NbVO$_{4}$(110) surface (C2/c, monoclinic), slab thickness = 8.8 Å
functional: HSE06
nearest-neighbor distance averaged over all atoms: 1.913 Å
slab thickness between the outermost nuclei: 8.300 Å
shortest interatomic distance: 1.857 Å